[PET-MAD-S 1.6 (machine-learned potential)] monoclinic Ga2Al4N3P3 (space group Cm): ΔHf = -0.7 eV atom⁻¹
[r²SCAN+SOC] orthorhombic ordered Pd3In1.5Ga0.5Ti (space group Cmmm): ΔHf = -0.6 eV atom⁻¹
[HSE06] Cu2CdSiSTe3 (space group Cm): ΔHf = -0.4 eV atom⁻¹
[RPA@r²SCAN] rhombohedral Ni3C: ΔHf = 0.1 eV atom⁻¹ [measured: Ni3C (hexagonal, R-3c): formation enthalpy 36 kJ/mol, or 0.0933 eV/atom (298 K)]
[rVV10] InSbSeTe2 (space group C2/m): ΔHf = -0.2 eV atom⁻¹
[RPA@PBEsol] cubic InScCu4 (space group F-43m) (remark: doubtful: it includes the strain energy of another functional's geometry): ΔHf = -0.3 eV atom⁻¹
[PBEsol] tetragonal Sr2AuSb (space group P4/mmm): ΔHf = -0.8 eV atom⁻¹
[LDA] monoclinic ordered BaRhSi1.5Ge1.5 (space group C2) (remark: doubtful: it includes the strain energy of another functional's geometry): ΔHf = -0.6 eV atom⁻¹
[PET-OMAD-S (machine-learned potential)] rhombohedral PbSi6C7 (space group R3m): ΔHf = 0.1 eV atom⁻¹
[rSCAN] YZrPt (space group P4/nmm): ΔHf = -0.9 eV atom⁻¹
[PBEsol] rhombohedral ordered Mg0.4Zn0.6Te (space group R3m): ΔHf = -0.6 eV atom⁻¹
[optB88-vdW] orthorhombic Na2TiSe3 (space group Imm2): ΔHf = -1.1 eV atom⁻¹